r2SCAN meta-GGA run on ScHfZr₂ (R3m, rhombohedral) finished: Sc-projected spin moment magnitude from a calculation with spin-orbit coupling = 0.32 μB, total spin mag. moment incl. SO coupling = 0.63 μB per formula unit
r2SCAN shifted to the HSE06 gap + SOC run on Rb₄PbU₃O₁₂ (Im-3m, cubic) finished: long-wavelength refractive index = 2.06, electronic dielectric constant = 4.23, index of refraction at 589 nm = 2.13, Abbe's number = 20, direct-transition absorption onset at α = 1 × 10⁴ cm⁻¹ = 3.55 eV, theoretical energy difference ΔE (absorption onset minus band gap) = 0.33 eV
r2SCAN shifted to the HSE06 gap run on Rb4PtO4 (C2/m) finished: RI at 589 nm (vibration direction 30° from a) = 1.56, refractive index at 53° from [001] at a wavelength of 589 nm = 1.96, refractive index at 589 nm in a direction 27° from the b axis = 2.24
r2SCAN meta-GGA run on Pd3Pt4Sn (Pmma) finished: theoretical electronic band gap Eg with SOC included = 0.00 eV
r2SCAN+rVV10 shifted to the HSE06 gap run on CsBiCdBr₆ (P312, trigonal) finished: refractive index for 589 nm light polarised normal to the c axis = 2.00, refractive index for 589 nm light polarised parallel to the c-axis = 1.97
r2SCAN meta-GGA run on NaCuAl₂Se₄ (I-42m, tetragonal) finished: atomic volume = 24 Å3/atom
r2SCAN meta-GGA run on Mg₆Ga₅Ge (Cmmm, orthorhombic) finished: energy width ΔE of the hyperbolic window = 0.00 eV, average interband dielectric loss factor ε″ over the 800–2500 nm band = 30
r2SCAN+rVV10 run on Sc₃In₃ZrSe₈ (R-3m, rhombohedral) finished: absolute value of the nuclear quadrupole coupling constant of indium = 55.7 MHz, frequency of the uppermost In NQR line = 9.26 MHz, Vzz at the Zr nucleus = -1.11 ×10²¹ V/m², asymmetry parameter of the electric field gradient at Zr = 0.00, absolute value of the nuclear quadrupole coupling constant of zirconium = 4.71 MHz, frequency of the uppermost Zr NQR line = 1.41 MHz